Computed values

r2SCAN+rVV10 run on Ca2ScInSe4 [Cmmm] finished: magnetic moment = 0.0 μB/atom
GGA-PBE run on BC2N [R3m] finished: magnetic moment = 0.0 μB/atom